DFT results

With DFT-r2SCAN, we obtain for PdIn₆ (P4/mmm) a calculated band gap of 0.00 eV. With B1WC, we obtain for In₂GaAlAs₄ (Cm) (at the lattice parameters of In₂GaAlSb₄) (remark: doubtful: the k-mesh, or the interpolation on it, may be too coarse) a calculated band gap of 0.28 eV. Calculations on VNi₂ (Cmcm) with AM05 yield a calculated band gap of 0.00 eV. With DFT-HSE06, we obtain for GaAlB2Sb4 (Pmm2) a calculated band gap of 0.53 eV. With DFT-PBEsol, we obtain for K5NaO2Po (P4/mmm) a calculated band gap of 0.72 eV. With DFT-PBEsol, we obtain for Zr₃Co₄Ge₄ (Immm) ((001) in-plane biaxial strain of -0.8%) a calculated band gap of 0.00 eV. Calculations on CdZn₄Se₄Te (Cm) (at the lattice parameters of MgZn₄Se₄Te) with r²SCANh+SOC yield a calculated band gap of 1.88 eV. With HSEsol, we obtain for Pt₃Cu₂Ga (P2/m) a calculated band gap of 0.00 eV. Calculations on Ru₇Cu (Fm-3m) with PBEsol+DMFT yield a calculated band gap of 0.00 eV. Calculations on NaLi₂As (R3m) (at the lattice parameters of NaLi₂P) with M11 yield a calculated band gap of 4.63 eV. With vdW-DF-C09, we obtain for KTlCu₄Nb₂S₈ (Pm) a calculated band gap of 1.51 eV. With DFT-HSE06, we obtain for CaYIr₂Ga (Imm2) (+1.5% shear, axes [001] and [100]) a calculated band gap of 0.00 eV. With TASK, we obtain for BaSrPt2O6 (Amm2) (on the lattice of BaCaPt2O6) a calculated band gap of 1.33 eV. Calculations on In₂S₃ (R-3c) ((11-20) in-plane biaxial strain of -3%) with DFT-HSE06 yield a calculated band gap of 1.63 eV. Measurements on unstrained In2S3 (I41/amd) find a band gap of 2.1 eV. With PBE0-1/3, we obtain for In₂GaAlO₆ (P-6m2) (pressure: 20 GPa) a calculated band gap of 5.76 eV. Calculations on BaCF (C2/m) ((001) in-plane biaxial strain of +2.4%) with DFT-HSE06 yield a calculated band gap of 4.49 eV. Calculations on MnPd5 (P-62m) with LDA (VWN) (remark: not the ground state) yield a calculated band gap of 0.00 eV. Calculations on TaWS₂Se₂ (P3m1) ((0001) in-plane biaxial strain of +2%) with HSE06+D3(BJ) yield a calculated band gap of 0.00 eV. With WC, we obtain for VNi₃ (Fmmm) a calculated band gap of 0.00 eV. Calculations on TlCu₃O₂ (P2) with r²SCANh yield a calculated band gap of 0.80 eV. With DFT (LDA), we obtain for CsLi₂TeCl (I4mm) a calculated band gap of 2.51 eV. With DFT-HSE06, we obtain for ScAlO₃ (P2₁/m) a calculated band gap of 6.73 eV. With evGW0@PBEsol, we obtain for Mg2CdHgSSe3 (Amm2) a calculated band gap of 1.90 eV. Calculations on Al₂S₂Se (I4₁md) with DFT-HSE06 yield a calculated band gap of 3.85 eV. With DFT-HSE06, we obtain for Zr2AgSi (P4/mmm) a calculated band gap of 0.00 eV. Calculations on TaVIr2 (I-4m2) with rMS-RPBEl yield a calculated band gap of 0.00 eV. With DFT-HSE06, we obtain for TaAl₂ (Pmmn) a calculated band gap of 0.00 eV. Calculations on HfTaInAl (P4mm) with HSEsol yield a calculated band gap of 0.00 eV. Calculations on ThTeF2 (Pmmn) (-1.6% uniaxial strain along [001]) with OFR2 yield a calculated band gap of 1.51 eV. With DFT-HSE06, we obtain for MgZn₂SSe₂ (I-4m2) ((100) in-plane biaxial strain of +1%) a calculated band gap of 2.93 eV. Calculations on Mg₂AgInS₄ (Cm) with DFT-PBEsol yield a calculated band gap of 0.57 eV. Calculations on alpha-PbO2-type GeO₂ with PBEsol+D3(BJ) yield a calculated band gap of 2.03 eV. In experiments on GeO2 (amorphous), the optical gap is 5.63 eV.